DFT results

| Formula | Space group | System | Theory | Result |
|---|---|---|---|---|
| ZnPdO2 | Pmna | +1% biaxial strain parallel to (010) | PBE | longest Zn bond length in the first coordination shell 2.047 angstrom; strain component in the direction normal to (010) -1.585 % |
| MgCd2ZnTe4 | Cm | -0.5% strain applied along the [001] axis | PBE | longest Zn bond length in the first coordination shell 2.734 angstrom; mean transverse normal strain 0.159 % |